Calculated properties

1. gallium zinc oxide (amorphous, 5 Ga per 1 Zn), Ga atom (neighbours O at 1.80, 1.81 and 1.87 Å; H at 1.67 Å; nearest metal Ga at 2.76 Å; 1.67 Å from the defect) at an O vacancy holding one H (charge +1; as H on metal; the missing O was bonded to 3 Ga; nearest metals Ga at 1.7 Å, Ga at 1.8 Å, Ga at 2.6 Å, Ga at 3.3 Å and Ga at 3.4 Å): LAK ΔSCF on r2SCAN geometries (remark: not checked against measurements; a learned potential made the glass; includes a lasting rearrangement of the glass; without the cell's charged background, about 0.2 eV higher per unit of positive charge) core-level Ga 2p binding-energy shift (relative to its element's mean in the defect-free film) 0.64 eV
2. indium gallium oxide (amorphous, 2 In per 1 Ga), Ga atom (with a share of the trapped electrons; neighbours O at 1.89, 1.91, 2.08 and 2.08 Å; nearest metal In at 2.66 Å; 1.85 Å from the defect) at an O vacancy (charge 0; the missing O was bonded to 1 In and 2 Ga; nearest metals In at 1.8 Å, Ga at 1.8 Å, Ga at 2.7 Å, Ga at 3.0 Å and In at 3.6 Å): r2SCAN ΔSCF (remark: not checked against measurements; a learned potential made the glass; the structure isn't a minimum in HSE06; it may ionize in a larger cell) core-level Ga 2p binding-energy shift (relative to its element's mean in the defect-free film) -0.53 eV
3. amorphous HfO₂/amorphous InGa₃Zn₂O₈ heterostructure, Ga atom (bonded to 4 O at 1.76 to 1.89 Å; 2.8 Å from the defect's centre; 2.0 Å into the amorphous InGa3Zn2O8 from the interface) at an O vacancy with added F (charge +1; 1.1 Å into the amorphous InGa3Zn2O8 from the interface) in a stack: HSE06 ΔSCF (remark: atoms' shifts narrowly missed their lab check; one small model of the interface; includes a wider rearrangement of the stack) core-level Ga 2p binding-energy shift (relative to the same atom without the defect) 0.27 eV
4. beta-Ga2O3 (space group C2/m), Hf on Ga's site next to interstitial O, charge -1, on the Ga site with 6 O at 1.94 to 2.07 Å, atom: Ga with 5 O at 1.89 to 1.91 Å, 1.9 Å from the defect: PBEsol ΔSCF on r2SCAN geometries (remark: such values missed their lab check, which had only other elements) core-level Ga 2p binding-energy shift (relative to the same site in the perfect crystal) -0.93 eV, core-level Ga 2p binding-energy shift (relative to the mean over Ga's sites in the perfect crystal) -0.87 eV